DFT results

At the HSE level, Mo2YLaN6 (Amm2) (-0.75% biaxial strain in the (010) plane) shows a calculated band gap of 1.6 eV.
At the AK13 level, CdCa2O3 (P-3m1) (on the lattice of Ca2MgO3) shows a calculated band gap of 4.1 eV.